DFT-r2SCAN run on TbPdGa2 (space group Cmcm) finished: C_abs/V of a small sphere in water (400–700 nm) = 17 μm²/μm³, C_abs/V of a small sphere in water (700–1350 nm) = 5.6 μm²/μm³